DFT results

Compound	Space group	Method	Result
Mn2HfGe4O12	P4/nbm	r2SCAN+U shifted to the HSE06 gap	direct absorption onset at α = 1 μm⁻¹ 4.48 eV; calculated absorption onset energy minus bandgap 1.14 eV; direct absorption onset at α = 10 μm⁻¹ 5.53 eV; optical absorption coefficient for vertical transitions at a wavelength of 589 nm 0.00 per μm; ideal solar cell efficiency for a 0.5 μm thick absorber with direct absorption only 0.2 %
TmAgP2Se6	P-31c	r2SCAN+rVV10	closest P–Se contact distance 2.19 angstrom; closest Tm–Se contact distance 2.82 angstrom; closest Ag–Se contact distance 2.90 angstrom
LaRh5Si2	Immm	DFT-r2SCAN	formation energy from the elements -0.84 eV per atom
(NH4)2NaAlF6	Fm-3m	GW (G0W0 from r2SCAN)	calculated Eg (direct) 11.76 eV; spectral weight of the quasiparticle peak at the VBM 0.82; QP weight at the CBM 0.90
Pu2Rh2In	P4/mbm	DFT-r2SCAN	bulk modulus B 104 GPa
AgCrTiS4	P2/m	r2SCAN shifted to the HSE06 gap	nb(589 nm) 3.13; principal index of refraction at λ = 589 nm with vibration direction 18° from c 3.27; refractive index at 589 nm for light polarized at 19° to a 4.21
BaAgAuSn2	I-4m2	DFT-r2SCAN	colour parameter L* 75; a* (CIELAB colour) -2; yellowness (b*) -4; CIELAB chroma 5
NaPuWO4(SeO4)	I-4	DFT-r2SCAN	abs(m_spin) on Pu (SOC) 4.30 Bohr magnetons; net spin magnetisation including spin-orbit coupling 4.87 μB per formula unit